Calculated properties

- Ag$_2$Cu$_3$Ni in C2/m: PET-OMat-S (machine-learned potential) volume 14 Å³ per atom